Compound; Symmetry; Method; Result
Cs₂Ag₂TiS₄; P4₂/mcm, tetragonal; r2SCAN+rVV10; "lowest principal lattice thermal conductivity at room temperature from the phonon Boltzmann equation with r2SCAN force constants 0.72 W/(m·K); wave-like tunneling fraction of the lattice thermal conductivity at room temperature from r2SCAN with van der Waals corrections 10 %; mean relative phonon linewidth at room temperature (dispersion-corrected r2SCAN) 3.9 %; κ_L anisotropy (max/min) at room temperature from the r²SCAN phonon BTE 1.52; phonon mean free path at which the normalized cumulative κ_L reaches 0.5 (BTE with r2SCAN, T = 300 K) 20.2 nm; isotopically pure average lattice thermal conductivity at room temperature (r2SCAN, BTE) 0.97 W/(m·K)"
LaI2F; P63/mmc; r2SCAN+D4; "lowest principal lattice thermal conductivity at room temperature from the phonon Boltzmann equation with r2SCAN force constants 0.58 W/(m·K); average frequency-normalised phonon linewidth at room temperature (Boltzmann transport, r2SCAN) 2.2 %; lattice thermal conductivity anisotropy κ_max/κ_min at room temperature (dispersion-corrected r2SCAN) 6.9; phonon mean free path at which the normalized cumulative κ_L reaches 0.5 (BTE with r2SCAN, T = 300 K) 20.7 nm; isotopically pure average lattice thermal conductivity at room temperature (r2SCAN, BTE) 2.84 W/(m·K); κ_lat along the highest-conductivity axis (T = 300 K, r2SCAN+rVV10) 4.0 W/(m·K)"
Ba₂P₇I; P2₁/m, monoclinic; r2SCAN+rVV10; "lowest principal lattice thermal conductivity at room temperature from the phonon Boltzmann equation with r2SCAN force constants 1.33 W/(m·K); wave-like tunneling fraction of the lattice thermal conductivity at room temperature from r2SCAN with van der Waals corrections 6 %; mean relative phonon linewidth at room temperature (dispersion-corrected r2SCAN) 1.5 %; κ_L anisotropy (max/min) at room temperature from the r²SCAN phonon BTE 1.09; phonon mean free path at which the normalized cumulative κ_L reaches 0.5 (BTE with r2SCAN, T = 300 K) 19.5 nm; isotopically pure average lattice thermal conductivity at room temperature (r2SCAN, BTE) 1.39 W/(m·K)"
LiBaSb; P6₃/mmc, hexagonal; r2SCAN+rVV10; "lowest principal lattice thermal conductivity at room temperature from the phonon Boltzmann equation with r2SCAN force constants 3.49 W/(m·K); wave-like tunneling fraction of the lattice thermal conductivity at room temperature from the Boltzmann transport equation with r2SCAN 1 %; average frequency-normalised phonon linewidth at room temperature (Boltzmann transport, r2SCAN) 0.8 %; κ_L anisotropy (max/min) at room temperature from the r²SCAN phonon BTE 1.11; phonon mean free path at which the normalized cumulative κ_L reaches 0.5 (BTE with r2SCAN, T = 300 K) 25.4 nm; isotopically pure average lattice thermal conductivity at room temperature (r2SCAN, BTE) 3.85 W/(m·K)"
SrCd₂As₂; P3̄m1, trigonal; r2SCAN+rVV10; "lowest principal lattice thermal conductivity at room temperature from the phonon Boltzmann equation with r2SCAN force constants 2.71 W/(m·K); wave-like tunneling fraction of the lattice thermal conductivity at room temperature from the Boltzmann transport equation with r2SCAN 3 %; average frequency-normalised phonon linewidth at room temperature (Boltzmann transport, r2SCAN) 2.9 %; κ_L anisotropy (max/min) at room temperature from the r²SCAN phonon BTE 1.29; phonon mean free path at which the normalized cumulative κ_L reaches 0.5 (BTE with r2SCAN, T = 300 K) 48.7 nm; isotopically pure average lattice thermal conductivity at room temperature (r2SCAN, BTE) 3.27 W/(m·K)"
CdAs₂; I4₁22, tetragonal; r2SCAN+rVV10; "lowest principal lattice thermal conductivity at room temperature from the phonon Boltzmann equation with r2SCAN force constants 2.73 W/(m·K); average frequency-normalised phonon linewidth at room temperature (Boltzmann transport, r2SCAN) 1.8 %; κ_L anisotropy (max/min) at room temperature from the r²SCAN phonon BTE 2.00; phonon mean free path at which the normalized cumulative κ_L reaches 0.5 (BTE with r2SCAN, T = 300 K) 61.3 nm; isotopically pure average lattice thermal conductivity at room temperature (r2SCAN, BTE) 3.67 W/(m·K); LTC in the direction of easiest heat flow at room temperature from the phonon Boltzmann equation at the r2SCAN level 5.47 W/(m·K)"
PtHfSe₂S₂; R3̄m, rhombohedral; r2SCAN+D4; "lowest principal lattice thermal conductivity at room temperature from the phonon Boltzmann equation with r2SCAN force constants 0.71 W/(m·K); wave-like tunneling fraction of the lattice thermal conductivity at room temperature from the Boltzmann transport equation with r2SCAN 0.0 %; mean relative phonon linewidth at room temperature (dispersion-corrected r2SCAN) 1.3 %; lattice thermal conductivity anisotropy κ_max/κ_min at room temperature (dispersion-corrected r2SCAN) 54.4; phonon mean free path at which the normalized cumulative κ_L reaches 0.5 (BTE with r2SCAN, T = 300 K) 117.5 nm; isotopically pure average lattice thermal conductivity at room temperature (r2SCAN, BTE) 27.44 W/(m·K)"
Hg2NBr; P63/mmc; r2SCAN+rVV10; "lowest principal lattice thermal conductivity at room temperature from the phonon Boltzmann equation with r2SCAN force constants 1.71 W/(m·K); wave-like tunneling fraction of the lattice thermal conductivity at room temperature from r2SCAN with van der Waals corrections 10 %; mean relative phonon linewidth at room temperature (dispersion-corrected r2SCAN) 6.1 %; κ_L anisotropy (max/min) at room temperature from the r²SCAN phonon BTE 1.71; phonon mean free path at which the normalized cumulative κ_L reaches 0.5 (BTE with r2SCAN, T = 300 K) 12.8 nm; isotopically pure average lattice thermal conductivity at room temperature (r2SCAN, BTE) 2.15 W/(m·K)"
Na₂AgSb; Cmcm, orthorhombic; r2SCAN+rVV10; "lowest principal lattice thermal conductivity at room temperature from the phonon Boltzmann equation with r2SCAN force constants 1.14 W/(m·K); wave-like tunneling fraction of the lattice thermal conductivity at room temperature from r2SCAN with van der Waals corrections 8 %; mean relative phonon linewidth at room temperature (dispersion-corrected r2SCAN) 3.8 %; κ_L anisotropy (max/min) at room temperature from the r²SCAN phonon BTE 1.64; phonon mean free path at which the normalized cumulative κ_L reaches 0.5 (BTE with r2SCAN, T = 300 K) 20.7 nm; isotopically pure average lattice thermal conductivity at room temperature (r2SCAN, BTE) 1.41 W/(m·K)"
Tl2Cu2Hf3Se8; C2/m; r2SCAN+rVV10; "lowest principal lattice thermal conductivity at room temperature from the phonon Boltzmann equation with r2SCAN force constants 0.44 W/(m·K); wave-like tunneling fraction of the lattice thermal conductivity at room temperature from r2SCAN with van der Waals corrections 12 %; mean relative phonon linewidth at room temperature (dispersion-corrected r2SCAN) 2.9 %; κ_L anisotropy (max/min) at room temperature from the r²SCAN phonon BTE 4.69; phonon mean free path at which the normalized cumulative κ_L reaches 0.5 (BTE with r2SCAN, T = 300 K) 11.4 nm; isotopically pure average lattice thermal conductivity at room temperature (r2SCAN, BTE) 1.19 W/(m·K)"